| Formula | Space group | Case | Method | Result |
|---|---|---|---|---|
| Au1 In1 Sc1 | P6₃/mmc | (10-10) surface, 8.3 Å thick | r²SCAN | mean NN distance 2.747 Å; film thickness measured between the outermost atomic centers 6.605 Å; closest atom–atom distance 2.613 Å |
| Ca1 S1 Se1 Y1 | R3m | (11-20) surface, 4.0 Å thick | TM | work function 2.67 eV |
| Bi1 Br6 In1 Rb2 | R3 | - | DD-RSH-CAM | computed largest energy gap near the Fermi level 2.471 eV; computed E_LUMO − E_HOMO 2.471 eV |
| Ga3N2P | Cm | C substituting for N (site 3 of 4), 1 in 12 | r²SCAN | computed largest energy gap near the Fermi level 0.400 eV; computed E_LUMO − E_HOMO 0.000 eV |